Computed values

According to transition-state theory on PBE0-D3(BJ), the gas-phase reaction SeH(NHtBu) → SeH(NH2) + Me2C=CH2 (remark: not checked against measurements) has a decadic logarithm of k∞ in s⁻¹ at a temperature of 200 °C of -14.4, a decadic logarithm of k∞ in s⁻¹ at a temperature of 300 °C of -9.4 and a decadic logarithm of k∞ in s⁻¹ at a temperature of 400 °C of -6.0. According to transition-state theory on PBE0-D3(BJ), the gas-phase reaction HfCl3(StBu) → HfCl3(SH) + Me2C=CH2 (remark: not checked against measurements) has a decadic logarithm of k∞ in s⁻¹ at a temperature of 200 °C of -3.5, a decadic logarithm of k∞ in s⁻¹ at a temperature of 300 °C of -0.4 and a decadic logarithm of k∞ in s⁻¹ at a temperature of 400 °C of 1.8. According to transition-state theory on CCSD(T)//PBE0-D3(BJ), the gas-phase reaction La(OMe)3 → LaH(OMe)2 + HCHO (remark: not checked against measurements; the saddle lies below the separated products; a lower saddle may have been missed) has a decadic logarithm of k∞ in s⁻¹ at a temperature of 200 °C of -11.0, a decadic logarithm of k∞ in s⁻¹ at a temperature of 300 °C of -5.8 and a decadic logarithm of k∞ in s⁻¹ at a temperature of 400 °C of -2.2. According to transition-state theory on ωB97M-V//PBE0-D3(BJ), the gas-phase reaction Si(NHtBu)(NMe2)3 → Si(NH2)(NMe2)3 + Me2C=CH2 (remark: not checked against measurements) has a decadic logarithm of k∞ in s⁻¹ at a temperature of 200 °C of -19.3, a decadic logarithm of k∞ in s⁻¹ at a temperature of 300 °C of -13.6 and a decadic logarithm of k∞ in s⁻¹ at a temperature of 400 °C of -9.6. According to transition-state theory on ωB97M(2)//PBE0-D3(BJ), the gas-phase reaction ZnMe(nBu) → ZnHMe + C4H8 (C4H8: 1-butene) (remark: not checked against measurements) has a decadic logarithm of k∞ in s⁻¹ at a temperature of 200 °C of -7.8, a decadic logarithm of k∞ in s⁻¹ at a temperature of 300 °C of -4.2 and a decadic logarithm of k∞ in s⁻¹ at a temperature of 400 °C of -1.6. According to transition-state theory on r2SCAN-D4//PBE0-D3(BJ), the gas-phase reaction InH2(NHMe) → InH + MeNH2 (remark: not checked against measurements) has a decadic logarithm of k∞ in s⁻¹ at a temperature of 200 °C of -6.5, a decadic logarithm of k∞ in s⁻¹ at a temperature of 300 °C of -3.0 and a decadic logarithm of k∞ in s⁻¹ at a temperature of 400 °C of -0.5. At the transition-state theory on ωB97M-V//PBE0-D3(BJ) level, the gas-phase reaction SbH2(NEtMe) → SbH + HNEtMe (remark: not checked against measurements; the products need a change of spin) shows a decadic logarithm of k∞ in s⁻¹ at a temperature of 200 °C of -5.7, a decadic logarithm of k∞ in s⁻¹ at a temperature of 300 °C of -2.4 and a decadic logarithm of k∞ in s⁻¹ at a temperature of 400 °C of -0.1. According to transition-state theory on ωB97M(2)//PBE0-D3(BJ), the gas-phase reaction AlH2(SiH3) → AlH + SiH4 (remark: not checked against measurements) has a decadic logarithm of k∞ in s⁻¹ at a temperature of 200 °C of -8.2, a decadic logarithm of k∞ in s⁻¹ at a temperature of 300 °C of -4.7 and a decadic logarithm of k∞ in s⁻¹ at a temperature of 400 °C of -2.1. According to transition-state theory on ωB97M-V//PBE0-D3(BJ), the gas-phase reaction TaCl4(OEt) → TaHCl4 + MeCHO (remark: not checked against measurements; the saddle lies below the separated products) has a decadic logarithm of k∞ in s⁻¹ at a temperature of 200 °C of -6.8, a decadic logarithm of k∞ in s⁻¹ at a temperature of 300 °C of -3.3 and a decadic logarithm of k∞ in s⁻¹ at a temperature of 400 °C of -0.8. According to transition-state theory on PBE0-D3(BJ), the gas-phase reaction SiH2(NEt2)2 → SiH3(NEt2) + EtN=CHMe (remark: not checked against measurements) has a decadic logarithm of k∞ in s⁻¹ at a temperature of 200 °C of -19.2, a decadic logarithm of k∞ in s⁻¹ at a temperature of 300 °C of -13.6 and a decadic logarithm of k∞ in s⁻¹ at a temperature of 400 °C of -9.6. According to transition-state theory on r2SCAN-D4//PBE0-D3(BJ), the gas-phase reaction TiCl3(OiPr) → TiHCl3 + Me2CO (remark: not checked against measurements; the saddle lies below the separated products; a structure keeps a stray imaginary mode) has a decadic logarithm of k∞ in s⁻¹ at a temperature of 200 °C of -9.7, a decadic logarithm of k∞ in s⁻¹ at a temperature of 300 °C of -5.6 and a decadic logarithm of k∞ in s⁻¹ at a temperature of 400 °C of -2.8. According to transition-state theory on CCSD(T)//PBE0-D3(BJ), the gas-phase reaction BMe2(NHtBu) → BMe2(NH2) + Me2C=CH2 (remark: not checked against measurements) has a decadic logarithm of k∞ in s⁻¹ at a temperature of 200 °C of -24.1, a decadic logarithm of k∞ in s⁻¹ at a temperature of 300 °C of -17.4 and a decadic logarithm of k∞ in s⁻¹ at a temperature of 400 °C of -12.7. According to transition-state theory on ωB97M-V//PBE0-D3(BJ), the gas-phase reaction Si(nPr)(OMe)3 → SiH(nPr)(OMe)2 + HCHO (remark: not checked against measurements) has a decadic logarithm of k∞ in s⁻¹ at a temperature of 200 °C of -21.4, a decadic logarithm of k∞ in s⁻¹ at a temperature of 300 °C of -15.4 and a decadic logarithm of k∞ in s⁻¹ at a temperature of 400 °C of -11.2. According to transition-state theory on ωB97M(2)//PBE0-D3(BJ), the gas-phase reaction InH2Ph → InH + C6H6 (remark: not checked against measurements) has a decadic logarithm of k∞ in s⁻¹ at a temperature of 200 °C of -12.9, a decadic logarithm of k∞ in s⁻¹ at a temperature of 300 °C of -8.3 and a decadic logarithm of k∞ in s⁻¹ at a temperature of 400 °C of -5.0. According to transition-state theory on PBE0-D3(BJ), the gas-phase reaction SeEt2 → SeHEt + C2H4 (remark: not checked against measurements) has a decadic logarithm of k∞ in s⁻¹ at a temperature of 200 °C of -13.6, a decadic logarithm of k∞ in s⁻¹ at a temperature of 300 °C of -8.8 and a decadic logarithm of k∞ in s⁻¹ at a temperature of 400 °C of -5.4. According to transition-state theory on CCSD(T)//PBE0-D3(BJ), the gas-phase reaction AlH2(OtBu) → AlH2(OH) + Me2C=CH2 (remark: not checked against measurements) has a decadic logarithm of k∞ in s⁻¹ at a temperature of 200 °C of -14.7, a decadic logarithm of k∞ in s⁻¹ at a temperature of 300 °C of -9.7 and a decadic logarithm of k∞ in s⁻¹ at a temperature of 400 °C of -6.1.